{"formula": "Al", "sg": "Fm-3m", "case": "free-standing (100) slab, 0.4 nm thick,, 2 ML thick", "xc": "RPBE on rescaled r2SCAN geometries", "remark": "not checked against measurements", "excess energy with respect to bulk at 0 K [eV atom⁻¹]": 0.478, "energy relative to bulk, normalised to the nominal surface area (T = 0 K) [J m⁻²]": 0.93}